| crystal | space group | case | theory | largest paramagnetic-state d-shell local moment at long times [Bohr magnetons] | max. d-shell μ_inst [Bohr magnetons] | mass enhancement m*/m |
|---|---|---|---|---|---|---|
| orthorhombic Cu2Ni | Cmcm, no. 63 | using the Cu2Al cell parameters | PBEsol+DMFT | 0.272 | 0.995 | 1.835 |
| cubic FeIn | Pm-3m, no. 221 | - | PBEsol+DMFT | 1.775 | 2.289 | 3.650 |